At the DFT-PBEsol level, B2 C2 Li1 Na1 [Pmm2, #25] shows a bulk modulus B of 146 GPa.
According to DFT-PBEsol, the (110) surface plane of Ag2 S4 Sn1 Ti1 [Pmn2₁, #31] (10.5 Å film) has a valence band maximum below the vacuum level of 5.42 eV.
According to DFT-HSE06, the (001) surface of Ca2FeN2 [C2/m] (5.6 Å film) (remark: not the ground state; doubtful: it includes the strain energy of another functional's geometry) has a γ_surf of 1.19 J/m2.
According to DFT-PBEsol, a Ti atom occupying a Cd lattice site in wurtzite cadmium monosulfide [P6₃mc, #186] (12.5% Ti) (remark: doubtful: the moment doesn't fit the electron count, so bands are partly filled on this k-mesh) has a total spin magnetic moment of the cell of 1.833 μ_B and a maximum local spin moment of 1.212 μ_B.
According to DFT-PBEsol, a neutral vacant B site in B2 Ba1 La1 Pt8 [P6/mmm, #191] (36-atom cell, from the pure elements) has an E_form of 1.11 eV.
At the TASK level, a (010) film of Li2TlCl3 (about 8 Å thick (on the ordered crystal's own axes), with Cs for the outermost Tl) shows a valence band maximum below the vacuum level of 6.12 eV.
At the DFT-PBEsol level, a neutral Zn vacancy in ZnSi3O7 [Cc] (44-atom cell) shows a total spin magnetic moment of the cell of 2 μ_B and a maximum local spin moment of 0.604 μ_B.
According to vdW-DF-cx, Au7 Cu2 [P-62m, #189] (remark: doubtful: it includes the strain energy of another functional's geometry) has an E_form of 0.03 eV per atom.